Within ωB97M-V//PBE0-D3(BJ), the gas-phase reaction Ir(allyl)(cod) + H2 → IrH(cod) + propene (cod: 1,5-cyclooctadiene) (remark: not checked against measurements) is found to have a reaction enthalpy at 298 K of 117.8 kJ mol⁻¹, a Gibbs free energy change of the reaction at 298 K and 1 bar of 96 kJ mol⁻¹, a Gibbs free energy change of the reaction at 500 K and 1 bar of 81 kJ mol⁻¹ and a Gibbs free energy change of the reaction at 700 K and 1 bar of 68 kJ mol⁻¹. the gas-phase conversion of Rh(acac)(cod) to Rh(SiH3)2(acac)(cod) via oxidative addition of Si2H6 (acac: acetylacetonate, cod: 1,5-cyclooctadiene) was studied in r2SCAN-D4//ωB97X-D3(BJ) (remark: the same calculation in ωB97M-V missed its lab check on transition metals' reaction enthalpies), where its enthalpy of reaction at 298 K equals -34.5 kJ mol⁻¹. Within RPBE//PBE0-D3(BJ), the gas-phase reaction AlH2Cl → AlH2 + Cl (remark: not checked against measurements) is found to have a reaction enthalpy at 298 K of 466.3 kJ mol⁻¹. Within ωB97M-V//PBE0-D3(BJ), the gas-phase reaction As(OEt)3 + NH3 → As(NH2)(OEt)2 + EtOH (remark: not checked against measurements) is found to have a reaction enthalpy at 298 K of 28.2 kJ mol⁻¹, a Gibbs free energy change of the reaction at 298 K and 1 bar of 22 kJ mol⁻¹, a Gibbs free energy change of the reaction at 500 K and 1 bar of 15 kJ mol⁻¹ and a Gibbs free energy change of the reaction at 700 K and 1 bar of 7 kJ mol⁻¹. Within PBE0-D3(BJ)//ωB97X-D3(BJ), the gas-phase abstraction Cu(iPr-amd) + CH3 → Cu(CH3CH(CH2)NC(CH3)NCH(CH3)CH3) + CH4 (iPr-amd: N,N'-diisopropylacetamidinate) (remark: the same calculation in ωB97M-V missed its lab check on transition metals' reaction enthalpies) is found to have an enthalpy of reaction at 298 K of -51.2 kJ mol⁻¹. Within ωB97M-V//ωB97X-D3(BJ), the gas-phase silylation SiHCl3 + SiHCl3 → Si2Cl6 + H2 (remark: not checked against measurements) is found to have an enthalpy of reaction at 298 K of 19.2 kJ mol⁻¹, a free enthalpy of reaction ΔrG at 100 °C and 1 bar of 39.8 kJ mol⁻¹, a free enthalpy of reaction ΔrG at 200 °C and 1 bar of 46.0 kJ mol⁻¹, a free enthalpy of reaction ΔrG at 300 °C and 1 bar of 52.1 kJ mol⁻¹ and a free enthalpy of reaction ΔrG at 400 °C and 1 bar of 58.1 kJ mol⁻¹. Within optB88-vdW//PBE0-D3(BJ), the gas-phase reaction CH2CHC(O)CHCHCCH → CHCCHCHCO + CH2CH (remark: not checked against measurements) is found to have a reaction enthalpy at 298 K of 341.2 kJ mol⁻¹. the gas-phase insertion reaction of SiF2 with In(CH3)3 giving In(SiF2CH3)(CH3)2 was studied in PBE0-D3(BJ)//ωB97X-D3(BJ), where its enthalpy of reaction at 298 K equals -194.2 kJ mol⁻¹.